Computed values

Within r2SCAN+U, MnPtCr2O8 in Cmmm is found to have a site moments (Mn) of -2.44 μB, a site moments (Pt) of -0.15 μB and a site moments (Cr) of 1.99 μB.